DFT results

Formula  Symmetry  System  Method  Remark  Isotropic hyperfine parameter a for zirconium-91 [MHz]
monoclinic zirconium oxide  -  F at the O position adjacent to the H interstitial, charge +1, spin 1/2, on the O site with 3 Zr at a mean 2.09 Å, about C1 symmetry, nucleus: Zr with 7 O at 2.07 to 2.31 Å, 3.31 Å from the atom with the most spin  PBEsol on HSE06 geometries  hardly checked against measurements for such a metal; this charge is never the stable one; much of the isotropic part may be the PAW potential's error; the isotropic part is numerically unsure by about 3 MHz; the orbital term is left out, and may be large; the isotropic part lacks core polarization  9.71
HfZrO4 (hafnium zirconate)  Pc  F at the O position adjacent to the H interstitial, polar orthorhombic phase, Hf and Zr in alternate (001) planes, charge +1, spin 1/2, on the O site with 1 Hf and 2 Zr at a mean 2.11 Å, about C1 symmetry, nucleus: Zr with 6 O at 2.10 to 2.40 Å and 1 F at 2.20 Å, with the most spin  PBEsol on HSE06 geometries  hardly checked against measurements for such a metal; this charge is never the stable one; much of the isotropic part may be the PAW potential's error; the isotropic part is numerically unsure by about 3 MHz; the orbital term is left out, and may be large; the isotropic part lacks core polarization  47.0